| Compound | Case | Method | Nearest-neighbour H–Zr distance, charge state 0 [Å] | Distance of the H atom from the lattice site, charge 0 [Å] | Nearest-neighbour H–Zr distance, charge state -1 [Å] | Distance of the H atom from the lattice site, charge -1 [Å] |
|---|---|---|---|---|---|---|
| monoclinic ZrO2 | H_O, substitutional on Wyckoff letter e (multiplicity 4), CN(Zr) = 3, CN(O) = 1, overall mean neighbour distance 2.21 Å | DFT (r2SCAN) | 2.09 | 0.08 | 2.07 | 0.26 |